DFT results

InP(110) surface carrying 5.4 adsorbed fluorine atoms per nm², with no adsorbates beforehand, reaction HF(g) → F(surface) + 1/2 H2(g), 1.47 nm^2 surface supercell by r²SCAN+rVV10 (remark: this method missed its lab check on metals; a rebuilt layer, which a real surface needn't reach) → coverage-averaged reaction energy, 0 → this coverage -0.74 eV
initially bare anatase TiO2(101), after replacing 5.2 O per nm² by S, reaction O(surface) + H2S(g) → S(surface) + H2O(g), 1.16 nm² cell by RPBE//r²SCAN+rVV10 (remark: not checked against measurements) → coverage-averaged reaction energy, 0 → this coverage 0.39 eV, average reaction energy from 3.4 per nm² to this coverage 0.42 eV
TiN(100) surface carrying 8.4 adsorbed oxygen atoms per nm², with no adsorbates beforehand, reaction O(g) → O(surface), 0.71 nm^2 surface supercell by r²SCAN+rVV10 (remark: not checked against measurements; a rebuilt layer, which a real surface needn't reach; the slab may be too thin) → coverage-averaged reaction energy, 0 → this coverage -6.29 eV
OH-covered m-HfO2(-111) with 2.3 nm⁻² on-top and 2.3 nm⁻² bridge-bonded OH, after one-for-one F-for-OH exchange of 0.8 OH nm⁻², reaction OH(surface) + 1/2 F2(g) → F(surface) + 1/2 O2(g) + 1/2 H2(g), 1.31 nm^2 surface supercell by HSE06//r²SCAN+rVV10 (remark: not checked against measurements) → coverage-averaged reaction energy, 0 → this coverage -0.91 eV
rearranged form of amorphous Al2O3 with F, after replacing 2.7 O per nm² by 2 F each, reaction O(surface) + F2(g) → 2 F(surface) + 1/2 O2(g), 1.11 nm² cell by r²SCAN+rVV10 (remark: not checked against measurements; one patch of a glass that a learned potential made) → coverage-averaged reaction energy, 0 → this coverage -4.85 eV
initially bare GaN(10-10), after adsorbing 18.3 F per nm², reaction HF(g) → F(surface) + 1/2 H2(g), 0.99 nm² cell by r²SCAN+rVV10 (remark: not checked against measurements; a rebuilt layer, which a real surface needn't reach) → coverage-averaged reaction energy, 0 → this coverage -0.51 eV
reorganized amorphous SiO2 surface with F after removal of 0.7 O/nm² and addition of 2 F in place of each, reaction O(surface) + 2 HF(g) → 2 F(surface) + H2O(g), 1.45 nm^2 surface supercell by HSE06//r²SCAN+rVV10 (remark: not checked against measurements; one patch of a glass that a learned potential made) → coverage-averaged reaction energy, 0 → this coverage -1.25 eV
hydroxylated bixbyite Y2O3(111), with 3.1 bridging OH per nm², after replacing 3.1 OH per nm² by Cl, reaction OH(surface) + 1/2 Cl2(g) → Cl(surface) + 1/2 O2(g) + 1/2 H2(g), 1.94 nm^2 surface supercell by rev-vdW-DF2//r²SCAN+rVV10 (remark: not checked against measurements) → coverage-averaged reaction energy, 0 → this coverage 0.91 eV
HF/wz-ZnO(10-10) adsorption system (8.9 molecules nm⁻², initially bare surface), reaction HF(g) → HF(surface, split or whole), 1.34 nm^2 surface supercell by rev-vdW-DF2//r²SCAN+rVV10 (remark: not checked against measurements; a rebuilt layer, which a real surface needn't reach) → coverage-averaged reaction energy, 0 → this coverage -1.26 eV, average reaction energy from 6.0 per nm² to this coverage -0.99 eV
RuAl(110) surface carrying 1.0 adsorbed fluorine atoms per nm², with no adsorbates beforehand, reaction 1/2 F2(g) → F(surface), 1.00 nm^2 surface supercell by rev-vdW-DF2//r²SCAN+rVV10 (remark: r2SCAN+rVV10 missed its lab check; r2SCAN+rVV10's magnetism here may be an artefact) → coverage-averaged reaction energy, 0 → this coverage -3.51 eV
initially bare Cu(111), after adsorbing 9.1 Cl per nm², reaction Cl(g) → Cl(surface), 0.66 nm² cell by RPBE//r²SCAN+rVV10 (remark: r2SCAN+rVV10 missed its lab check) → coverage-averaged reaction energy, 0 → this coverage -2.34 eV
initially bare ZrO2(-111) (monoclinic phase), 0.8 O/nm² exchanged, 2 F in for every O out, reaction O(surface) + 2 HF(g) → 2 F(surface) + H2O(g), 1.33 nm^2 surface supercell by rev-vdW-DF2//r²SCAN+rVV10 (remark: not checked against measurements) → coverage-averaged reaction energy, 0 → this coverage -2.36 eV
initially clean amorphous InGaZnO4 with 0.9 O atoms per nm² each replaced by 2 Cl, reaction O(surface) + 2 HCl(g) → 2 Cl(surface) + H2O(g), 1.16 nm^2 surface supercell by HSE06//r²SCAN+rVV10 (remark: not checked against measurements; one patch of a glass that a learned potential made) → coverage-averaged reaction energy, 0 → this coverage -2.81 eV
β-Si3N4(10-10) slab, initially unpassivated, carrying adsorbed chlorine at an areal density of 3.0 atoms/nm², reaction Cl(g) → Cl(surface), 1.32 nm^2 surface supercell by RPBE//r²SCAN+rVV10 (remark: not checked against measurements; a rebuilt layer, which a real surface needn't reach) → coverage-averaged reaction energy, 0 → this coverage -4.15 eV
Si(111) with top-site H termination (one H per top Si atom) and 7.8 I per nm² substituted for H, reaction H(surface) + 1/2 I2(g) → I(surface) + 1/2 H2(g), 1.15 nm^2 surface supercell by r²SCAN+rVV10 (remark: this method missed its lab check on metals) → coverage-averaged reaction energy, 0 → this coverage -0.73 eV
initially clean AlN(10-10) with 2.2 adsorbed HF molecules per nm², reaction HF(g) → HF(surface, split or whole), 0.93 nm^2 surface supercell by HSE06//r²SCAN+rVV10 (remark: not checked against measurements) → coverage-averaged reaction energy, 0 → this coverage -3.70 eV, average reaction energy from 1.1 per nm² to this coverage -3.93 eV
bare Al(110) following hydrogen adsorption, 17.8 × 10¹⁴ cm⁻² H added, reaction H(g) → H(surface), 0.90 nm^2 surface supercell by r²SCAN+rVV10 (remark: this method missed its lab check; a rebuilt layer, which a real surface needn't reach) → coverage-averaged reaction energy, 0 → this coverage -2.33 eV
monolayer MoS2 with 11.5 S atoms per nm² each replaced by 2 O, reaction S(surface) + O2(g) → 2 O(surface) + 1/2 S2(g), 1.40 nm^2 surface supercell by r²SCAN+rVV10 (remark: not checked against measurements; a rebuilt layer, which a real surface needn't reach) → coverage-averaged reaction energy, 0 → this coverage -1.95 eV
bare Ru(0001) following chlorine adsorption, 4.0 × 10¹⁴ cm⁻² Cl added, reaction HCl(g) → Cl(surface) + 1/2 H2(g), 0.76 nm^2 surface supercell by RPBE//r²SCAN+rVV10 (remark: r2SCAN+rVV10 missed its lab check) → coverage-averaged reaction energy, 0 → this coverage -1.12 eV
initially bare Ir(111), after adsorbing 3.9 Cl per nm², reaction 1/2 Cl2(g) → Cl(surface), 0.76 nm² cell by RPBE//r²SCAN+rVV10 (remark: r2SCAN+rVV10 missed its lab check) → coverage-averaged reaction energy, 0 → this coverage -1.17 eV, average reaction energy from 1.3 per nm² to this coverage -1.14 eV
fluorinated In2O3(111) (bixbyite), 3.4 bridging F per nm², after replacing each of 2.3 O per nm² with 2 F, reaction O(surface) + 2 HF(g) → 2 F(surface) + H2O(g), 1.78 nm^2 surface supercell by RPBE//r²SCAN+rVV10 (remark: not checked against measurements; a rebuilt layer, which a real surface needn't reach) → coverage-averaged reaction energy, 0 → this coverage -0.85 eV, average reaction energy from 1.7 per nm² to this coverage -0.89 eV
4H-SiC(0001), with one OH on each top Si atom, after replacing 1.0 OH per nm² by F, reaction OH(surface) + 1/2 F2(g) → F(surface) + 1/2 O2(g) + 1/2 H2(g), 0.98 nm² cell by r²SCAN+rVV10 (remark: this method missed its lab check on metals; on the hexagonally stacked one of this polytype's two terraces; the starting surface has a lower form) → coverage-averaged reaction energy, 0 → this coverage -0.51 eV
germanium (100) surface, initially bare with p(2×2) buckled dimers, with 6.3 × 10¹⁴ N atoms/cm² adsorbed, reaction 1/2 N2(g) → N(surface), 1.28 nm^2 surface supercell by r²SCAN+rVV10 (remark: this method missed its lab check on metals; a rebuilt layer, which a real surface needn't reach) → coverage-averaged reaction energy, 0 → this coverage 0.11 eV, average reaction energy from 3.1 per nm² to this coverage 0.12 eV
Mo(110) + 0.5 ML O (2×1, 3-fold hollow) + 7.2 F(ads) per nm², reaction 1/2 F2(g) → F(surface), 1.12 nm^2 surface supercell by r²SCAN+rVV10 (remark: this method missed its lab check; a rebuilt layer, which a real surface needn't reach) → coverage-averaged reaction energy, 0 → this coverage -4.04 eV, average reaction energy from 3.6 per nm² to this coverage -3.98 eV
bare Ag(111) following iodine adsorption, 4.6 × 10¹⁴ cm⁻² I added, reaction I(g) → I(surface), 0.86 nm^2 surface supercell by RPBE//r²SCAN+rVV10 (remark: r2SCAN+rVV10 missed its lab check) → coverage-averaged reaction energy, 0 → this coverage -1.98 eV
initially bare Ni(111), after adsorbing 19.2 Cl per nm², reaction Cl(g) → Cl(surface), 0.62 nm² cell by r²SCAN+rVV10 (remark: this method missed its lab check; a lower structure may exist; a rebuilt layer, which a real surface needn't reach) → coverage-averaged reaction energy, 0 → this coverage -2.90 eV
bare Rh(111) following hydrogen adsorption, 4.0 × 10¹⁴ cm⁻² H added, reaction 1/2 H2(g) → H(surface), 0.75 nm^2 surface supercell by rev-vdW-DF2//r²SCAN+rVV10 (remark: r2SCAN+rVV10 missed its lab check; r2SCAN+rVV10's magnetism here may be an artefact) → coverage-averaged reaction energy, 0 → this coverage -0.52 eV, average reaction energy from 1.3 per nm² to this coverage -0.52 eV
bare W(110) following oxygen adsorption, 10.6 × 10¹⁴ cm⁻² O added, reaction H2O(g) → O(surface) + H2(g), 0.85 nm^2 surface supercell by RPBE//r²SCAN+rVV10 (remark: r2SCAN+rVV10 missed its lab check) → coverage-averaged reaction energy, 0 → this coverage -1.33 eV